Computed values

bare TiN(100) surface, reaction [CH2O3S]H* + RuO4 → [CH2O3S]ORuO2(OH)* at a full inhibitor layer of methanesulfonic acid (bound by MeSO3H → CH3SO3* + ½ H2; 5.6 per nm²), supercell area 1.78 nm², p$_{gas}$ = 10 Pa by transition-state theory on r2SCAN+rVV10 (remark: not checked against measurements; an unconfirmed saddle; its electronic state is in doubt; the adsorbed precursor is ionized, so this holds only at about one per cell; with estimated vibrations) -> Arrhenius activation energy of the reaction from the adsorbed state (250 °C) 1.60 eV, log10 of the prefactor of the reaction from the adsorbed state in s⁻¹ (250 °C) 10.8, log10 of the rate constant of the reaction from the adsorbed state in s⁻¹ (250 °C) -4.6
clean W(110) surface, reaction Hf(OtBu)4 → C16H35HfO4* + H* (by C-H scission; Hf(OtBu)4 = tetrakis(tert-butoxo)hafnium) at a full inhibitor layer of butanethiol (bound by BuSH → C4H9S* + ½ H2; 6.1 per nm²), supercell area 1.48 nm², p$_{gas}$ = 10 Pa by transition-state theory on r2SCAN+rVV10 (remark: not checked against measurements; from a constrained structure, not a true saddle; with estimated vibrations) -> Arrhenius activation energy of the reaction from the adsorbed state (250 °C) 6.09 eV, log10 of the prefactor of the reaction from the adsorbed state in s⁻¹ (250 °C) 9.7, log10 of the rate constant of the reaction from the adsorbed state in s⁻¹ (250 °C) -49.0, log10 of the reaction probability per collision (250 °C) -65.0
bare Cu(111), reaction HfCl4 → HfCl3* + Cl* at a full inhibitor layer of pinacolborane (bound by HBpin → BC6H12O2* + ½ H2; 2.7 per nm²), less one molecule per cell,, 1.48 nm² cell, gas at 10 Pa by transition-state theory on rev-vdW-DF2//r2SCAN+rVV10 (remark: not checked against measurements; an unconfirmed saddle; the inhibitors move aside, over an unknown barrier; with estimated vibrations) -> Arrhenius activation energy of the reaction from the adsorbed state (250 °C) 0.28 eV, log10 of the rate constant of the reaction from the adsorbed state in s⁻¹ (250 °C) 10.4, log10 of the reverse rate constant in s⁻¹ (250 °C) 7.3, log10 of the forward rate per site in s⁻¹, ignoring the reverse reaction (250 °C) 4.1
a-HfO$_2$ with an OH site density of 6.7 sites/nm², reaction O-H* + HfCp(NMe2)3 → O-Hf(C5H5)(NMe2)2* + HNMe2 (HfCp(NMe2)3 = (cyclopentadienyl)tris(dimethylamido)hafnium) at a full inhibitor layer of 1-hexyne (bound by BuCCH + OH* → C6H9* + H2O; 5.0 per nm²), less one molecule per cell,, supercell area 1.19 nm², p$_{gas}$ = 10 Pa by transition-state theory on HSE06-D3(BJ)//r2SCAN+rVV10 (remark: not checked against measurements; from a constrained structure, not a true saddle; one patch of a glass that a learned potential made; with estimated vibrations) -> Arrhenius activation energy of the reaction from the adsorbed state (250 °C) 3.62 eV, log10 of the rate constant of the reaction from the adsorbed state in s⁻¹ (250 °C) -26.8, log10 of the reaction probability per collision (250 °C) -39.1